DFT results

compound & symmetry & case & method & remark & result \\
\hline
anatase TiO2 & I41/amd & Gd on Ti's site & HSE06 & the host's gap is unsure; not checked against measurements; 4f levels left out & (+2/+1) defect level above the top of the valence band 0.89 eV; (+2/+1) defect level below the bottom of the conduction band 2.79 eV; (+1/-1) defect level above the top of the valence band 1.18 eV; (+1/-1) defect level below the bottom of the conduction band 2.50 eV \\
a-InZnO (In:Zn = 1:2) & - & O atom (neighbours Zn at 1.96 Å (which has 4 O), Zn at 1.99 Å (4 O), In at 2.17 Å (6 O), Zn at 2.21 Å (5 O)), quenched, defect-free, sample ID 1, 1 eV broadening applied, energy calibrant: measured ZnO peak & LAK with a full core hole on r2SCAN geometries & such values missed their lab check; a learned potential made the glass & O K-edge absorption threshold (taken at a cross-section of 0.25 Mb) 531.46 eV; center of mass of the O K-edge XAS spectrum between 528 and 548 eV 538.30 eV; E$_{peak}$ (O K-edge XAS, peak 1 of 4) 534.8 eV; hν at the 2nd of 4 O K-edge absorption maxima 537.3 eV; E$_{peak}$ (O K-edge absorption, peak 3 of 4) 541.7 eV; 4th peak energy in O K-XANES (of 4 peaks) 545.2 eV \\
near-interface oxygen vacancy in the Al$_2$O$_3$/Ga-terminated GaAs(001) stack & - & 4.7 Å into the amorphous Al2O3 from interface 2, the lower cation-terminated (001) face of GaAs against Al2O3, at a site bonded to 4 Al & HISS & one site in one model; includes a wider rearrangement of the stack; not converged with the cell's size; a lower structure may be missing; the same calculation in HSE06 missed its lab check & U_eff (q = +1) -0.68 eV \\
CdI2-type HfS$_2$ & - & point defect N$_\text{i}$, using elemental reference phases for the atomic chemical potentials & HSE06 & a lower state may be missing; not checked against measurements & formation energy with the Fermi level at midgap 1.57 eV; equilibrium charge state for a mid-gap Fermi level -1 e; defect formation energy at the valence band maximum (q = +1) 1.94 eV; defect formation energy at the valence band maximum (q = 0) 2.15 eV; defect formation energy at the valence band maximum (q = -1) 2.50 eV \\
amorphous InGaZnO$_4$ quenched at 3 K/ps & - & Zn atom (with a share of the trapped electrons; neighbours O at 2.06 and 2.08 Å; nearest metal Zn at 2.53 Å; 1.34 Å from the defect) at an O vacancy with one H 3.4 Å away (charge -1; as H on metal; the missing O was bonded to 2 Ga and 2 Zn; the metals nearest to the vacant site are Zn at 1.3 Å, Zn at 1.6 Å, Ga at 2.3 Å, In at 2.8 Å and Ga at 3.2 Å) & LAK ΔSCF on r2SCAN geometries & not checked against measurements; a learned potential made the glass; it may ionize in a larger cell; metals trap two of the electrons, and in HSE06 such forms are almost never as stable as charge +1; without the cell's charged background, about 0.2 eV higher per unit of positive charge & XPS chemical shift ΔE$_b$ of the Zn 2p level relative to its mean in the defect-free film 0.00 eV \\
a-InZnO (In:Zn = 2:1) & - & O atom (bonded to 1 In and 3 Zn; 3.76 Å from the defect) at an O vacancy (charge +2; the missing O was bonded to 1 In and 3 Zn; nearest metals Zn at 1.8 Å, Zn at 2.0 Å, In at 2.7 Å, Zn at 2.7 Å and In at 3.3 Å) & r2SCAN & such values missed their lab check; a learned potential made the glass & nuclear quadrupole coupling constant C_Q of ¹⁷O 2.53 MHz; quadrupole asymmetry parameter η 0.74 \\
Zn dopant on the Al sublattice at the (10-10)-plane 180° domain wall in wurtzite AlN & - & IDB* zigzag wall, q = -1, 185 Å² of wall per defect, wall kept planar as it moves & r2SCAN on r2SCAN+rVV10 geometries & not checked against measurements; uncorrected for its images' field, which can attract the wall & domain-wall step barrier through the defect, easier direction 5.639 eV; barrier to the wall stepping through the defect in the less favorable direction 5.863 eV; largest overall uphill energy for the domain wall to get past the defect, easier of the two directions 6.108 eV; overall energy barrier for the domain wall to pass the defect, harder direction 6.119 eV \\
Al3 Ni2 & P-3m1 & Ru$_\text{i}$-Vac$_\text{Al}$, vacancy on the 1a Al site, in a hole beside the vacant site & PBEsol + defect scattering theory & not checked against measurements & orientationally averaged specific residual resistivity (dilute limit) 29.1 μΩ cm per at.% \\
solid Mg(C8H20N2)(hfac)2 (C8H20N2 has SMILES CCN(CC)CCN(C)C) & - & molecular crystal, P21/c, Z = 4 (primitive cell), ordered model of the disordered structure & r2SCAN+rVV10//rev-vdW-DF2 & the same calculation in rev-vdW-DF2 missed its lab check on differences between like compounds; melting and decomposition are ignored & log₁₀(P$_{sat}$/Pa) at 25 °C -5.1; log₁₀(P$_{sat}$/Pa) at 50 °C -3.3; log₁₀(P$_{sat}$/Pa) at 100 °C -0.4; log₁₀(P$_{sat}$/Pa) at 150 °C 1.8; sublimation point at 1 Torr 431 K \\
gas-phase ion-pair formation e⁻ + CoCp(CO)(CNMe) → CoCp(CO)⁺ + CNMe⁻ (as loosely held pieces) + e⁻ & - & CNMe: methyl isocyanide & PBE0-D3(BJ)//ωB97X-D3(BJ) & not checked against measurements; the double hybrid and the other functionals disagree; a ground state's spin is unsure & 0 K thermochemical limit for the reaction 8.94 eV \\
rutile SnO$_2$ & - & Al$_\text{Sn}$-In$_\text{Sn}$, charge -1, spin 1/2, about Cs symmetry, nucleus: In with 6 O at 2.11 to 2.31 Å, part of the defect, 2.31 Å from the atom with the most spin & PBEsol on HSE06 geometries & the isotropic part lacks core polarization & indium-115 isotropic HFC constant -64.7 MHz; b(¹¹⁵In) (A∥ = a + 2b) -1.72 MHz \\
the reaction Ni(CH2CHCH2)2* → Ni(CH2CHCH2)(CH2CCH2)* + H* on Ni-terminated δ-Ni2Si(100) (axes b < a < c) precovered with 4.8 I per nm² & - & 1.05 nm² cell & harmonic transition-state theory on RPBE//rev-vdW-DF2 & the barrier may be too high, as the path starts above the reactants' lowest state; the layer rearranges into a higher form than its reference, and a lower one may exist; may be too fast, as any rise to the separated fragments isn't counted & log10(reaction probability per collision from the gas) at 300 °C, site blocking by the layer ignored -33.6 \\
o-HfO$_2$ & Pca2$_1$ & Sc$_\text{Hf}$-Zr$_\text{Hf}$, charge 0, spin 1/2, about C1 symmetry, nucleus: Zr with 7 O at 2.02 to 2.29 Å, part of the defect, 3.73 Å from the atom with the most spin & DD-PBE0 on HSE06 geometries & the isotropic part is numerically unsure by about 3 MHz; the electron may be partly the host's own; the isotropic part lacks core polarization & isotropic hyperfine parameter a for zirconium-91 0.74 MHz \\
diamond(100)-(2×1), with one H on each dimer atom, after replacing 7.9 H per nm² by Cl & - & reaction H(surface) + 1/2 Cl2(g) → Cl(surface) + 1/2 H2(g), surface unit cell of 1.01 nm² & RPBE//r2SCAN+rVV10 & r2SCAN+rVV10 missed its lab check on metals & coverage-averaged reaction energy, 0 → this coverage 0.25 eV \\
adsorbed SiCl on tetragonal WSi$_2$(112) (Si termination, 14.5 O/nm² preadsorbed) & - & 1.24 nm² surface supercell & rev-vdW-DF2 & this method missed its lab check on clean surfaces; the surface itself rearranges; the layer rearranges into a higher form than its reference, and a lower one may exist; the layer has a lower arrangement that the search missed; may include a further rebuilding of the surface & E$_f$ [SiH$_4$(g)/HCl(g)/H$_2$(g) reference] -0.50 eV; adsorption energy difference from the bare surface (positive if weaker) 0.63 eV \\
H-terminated Si(100)-(2×1) with one H per dimer atom & - & reaction Si-H* + VOCl3 → Si-VOCl2* + HCl (ligand exchange on a hydrogen-ended surface), surface cell area 1.18 nm² & rev-vdW-DF2//r2SCAN+rVV10 & not checked against measurements; includes a rearrangement after desorption & ΔE$_{des}$ of the gaseous product -0.24 eV \\
CF4 adsorbed on a free monolayer of WSe2 & - & coverage 0.66 per nm², intact & r2SCAN+rVV10 & - & minimum non-bonding separation of adsorbate F from surface Se 3.50 angstrom; largest Δd(C-F) on adsorption -0.001 angstrom \\
hydrogen interstitial (H_i) in a-In-W-Zn-O with In:W:Zn = 3:1:2 & - & Fermi energy at E$_C$, chemical potential set by ½H$_2$ & HSE06 (relaxed in HSE06) & a learned potential made the glass; the activation energy is too high, to judge by measurements on In-Ga-Zn oxides & standard deviation over samples of the minimum E$_{form}$ plus long-range migration barrier, charge state +1 0.07 eV \\
amorphous In-Ga-Zn oxide (In:Ga:Zn = 1:3:6) & - & O atom (bonded to 2 In and 2 Zn; 3.20 Å from the defect) at an O vacancy (charge +2; the missing O was bonded to 1 Ga and 3 Zn; nearest metals Zn at 1.7 Å, Ga at 2.3 Å, Ga at 2.6 Å, Zn at 2.8 Å and Zn at 2.8 Å) & LAK on r2SCAN geometries & such values missed their lab check; a learned potential made the glass; includes a lasting rearrangement of the glass & nuclear quadrupole coupling constant C_Q of ¹⁷O 1.73 MHz \\
Al1 N1 & - & Hf$_\text{Al}$-Li$_\text{Al}$, charge 0, spin 1/2, about C1 symmetry, nucleus: N with 3 Al at 1.89 to 1.91 Å and 1 Li at 2.26 Å, with the most spin & HSE06 & - & p-projected spin magnetization within the atom's PAW sphere 0.505 electrons \\
amorphous In-Ga-Zn oxide (In:Ga:Zn = 5:1:3) & - & O atom (bonded to 1 Ga and 3 Zn; 3.14 Å from the defect) at an O vacancy (charge +2; the missing O was bonded to 1 In, 1 Ga and 1 Zn; nearest metals Ga at 1.8 Å, Zn at 2.1 Å, In at 2.4 Å, Zn at 3.3 Å and In at 3.4 Å) & r2SCAN & not checked against measurements; a learned potential made the glass; without the cell's charged background, about 0.2 eV higher per unit of positive charge; with the core hole its sign may differ & initial-state O 1s core-level shift (CLS) from the mean O binding energy in the defect-free film 0.16 eV; O 1s binding energy shift without final-state effects, relative to the same atom in the absence of the defect -0.18 eV \\
Si→C substitution at the coincident-site-lattice interface of C54 TiSi$_2$(001) and cubic 3C-SiC(111) (Si-terminated) & - & interfacial area of 0.59 nm² per solute, 3:7 surface-cell matching, rotated 10.7°, strains of 1.6% and 1% applied to SiC, a the shortest and c the longest lattice axis & RPBE & not checked against measurements; an idealized interface, with no sites tried inside the SiC; the solute relaxes over 1 Å off that site & segregation energy from its most stable form, off the lattice sites beside an empty Si site, in bulk TiSi2 (negative if bound) (most stable site) -2.34 eV \\
4H-SiC & - & arsenic incorporated on the silicon sublattice complexed with vanadium incorporated on the silicon sublattice, at the h site of Si and the k site of Si, spin moment 0 μB in charge state +2 and 1 μB in charge state +1 & HSE06 & the pair isn't bound at some charges; such values missed their lab check & photoluminescence linewidth at 0 K for recombination of a conduction-band electron with the defect in charge state +2 0.40 eV \\
reaction Co(acac)2* → Co(acac)* + acac* on Al/Co-terminated CoAl(110) & - & acac: acetylacetonate & harmonic transition-state theory on r2SCAN+rVV10//rev-vdW-DF2 & the same calculation in rev-vdW-DF2 missed its lab check on barriers; the energy of spin polarization is rev-vdW-DF2's; may be bound too weakly, as this method favours another spin; the slab's lower magnetic state isn't used & log10 of the reactive sticking coefficient at 300 °C 0.0 \\